Simulation summary

crystal	symmetry	method	result
rhombohedral Ba7InB6O18	R-3, #148	DFT (r2SCAN)	elastic constant C15 2.9 GPa
orthorhombic Sn6Rh6Ca	Immm, #71	DFT (r2SCAN)	elastic constant C44 67.2 GPa; elastic constant C55 81.3 GPa; elastic constant C66 63.2 GPa